Simulation summary

- amorphous In-Ga-Zn oxide (In:Ga:Zn = 2:1:1), O atom (neighbours Zn at 1.89 Å (which has 3 O), Zn at 2.01 Å (4 O), In at 2.11 Å (5 O), In at 2.27 Å (6 O); 2.7 Å from the defect) at an O vacancy (charge +1; the missing O was bonded to 2 In and 2 Zn; nearest metals Zn at 2.2 Å, In at 2.2 Å, In at 2.3 Å, Zn at 2.5 Å and Zn at 3.5 Å): HSE06 on r2SCAN geometries (remark: a learned potential made the glass; it may ionize in a larger cell; this form is never the stable one in HSE06) s-orbital spin population in the atom's PAW sphere 0.007 electrons, α minus β p-electron population in the atom's PAW sphere 0.031 electrons
- GaCl3 on amorphous InGaZnO4 with 6.9 OH/nm², coverage 0.86 × 10¹⁴ cm⁻², molecular state: ωB97M-V//r2SCAN+rVV10 (remark: not checked against measurements; one small patch, and a learned potential made the glass; counts from the monomer, though the vapour can be largely dimers; the surface is metastable, as it has a lower form; at best metastable, as a reacted form is lower in r2SCAN+rVV10) adsorption energy, defined as E(adsorbate/surface) − E(surface) − E(free adsorbate) -2.18 eV
- the aqueous cleavage of the Si-N bond of SiH2(NH2)-NHSiH3 (a cluster model of hydrogen-rich nitride or polysilazane) by F⁻, 3 further explicit waters, etchant at 1 mol/L, associative path: LC-ωPBE-D3(BJ)/SMD//B3LYP-D4 (remark: this method missed its lab check) ΔG(separated reactants → adduct IM3) at 25 °C 35.2 kJ/mol, Gibbs free energy of the fourth transition state (H transfer) relative to the separated reactants at 25 °C 51.6 kJ/mol, Gibbs free energy of the fourth intermediate (adduct) relative to the separated reactants at 25 °C 45.7 kJ/mol, G(TS5, Si–N cleavage) − G(separated reactants) at 25 °C 49.5 kJ/mol, Gibbs energy ΔG of the post-reactive complex relative to the reactants at infinite separation (25 °C) 3.4 kJ/mol
- gas-phase dissociative electron attachment e⁻ + GeMe3(acac) → GeMe2(acac) + CH3⁻, acac: acetylacetonato: r2SCAN-D4//ωB97X-D3(BJ) (remark: not checked against measurements) thermochemical onset at 0 K 2.28 eV